Task: estimate the DFT (r2SCAN) result for Cs2Ti(BO3)2 (R-3m).
Answer: CBM effective mass 1.90 m_0

Task: estimate the r²SCAN+rVV10 result for ordered Cs0.5Na0.5AgI2 (I222, #23).
Answer: CBM effective mass 0.65 m_0